Within r2SCAN+rVV10, cubic Mg₂Pt [No. 225] is found to have a D_calc of 6.77 g cm⁻³, a cohesive energy E_c of 3.85 eV/atom and a DOS at E_F of 0.276 per eV per atom.
Within r2SCAN+rVV10, tetragonal Na₆HCl₃ [No. 99] is found to have a D_calc of 1.73 g cm⁻³, an E_compound − E_competing phases of 73 meV per atom, a cohesive energy E_c of 2.59 eV/atom and a DOS at E_F of 0.16 per eV per atom.
orthorhombic CaAlSi [No. 63] was studied in DFT-r2SCAN, where its D_calc equals 2.53 g cm⁻³, its cohesive energy E_c equals 3.81 eV/atom and its DOS at E_F equals 0.444 per eV per atom.
HfRuTe [F-43m] was studied in DFT-r2SCAN, where its D_calc equals 11.02 g cm⁻³, its E_compound − E_competing phases equals 65 meV per atom and its cohesive energy E_c equals 5.70 eV/atom.
Within DFT-r2SCAN, orthorhombic dimolybdenum phosphide (Mo₂P) [No. 38] is found to have a D_calc of 8.31 g cm⁻³, a cohesive energy E_c of 5.19 eV/atom and a DOS at E_F of 0.598 per eV per atom.
tetragonal LiYCl₄ [No. 125] was studied in r2SCAN+D4, where its D_calc equals 2.98 g cm⁻³ and its E_compound − E_competing phases equals 27 meV per atom.
tetragonal NaPdH₂ [No. 123] was studied in DFT-r2SCAN, where its D_calc equals 5.06 g cm⁻³, its cohesive energy E_c equals 2.77 eV/atom and its DOS at E_F equals 0.127 per eV per atom.
Within r2SCAN+rVV10, InGe2SbTe5 [P3m1] is found to have a D_calc of 6.33 g cm⁻³, an E_compound − E_competing phases of 46 meV per atom, a cohesive energy E_c of 3.04 eV/atom and a DOS at E_F of 0.33 per eV per atom. In experiments on InGe2SbTe5 (trigonal, P-3m1), the density is 6.4356 g/cm³ (X-ray density from lattice parameters).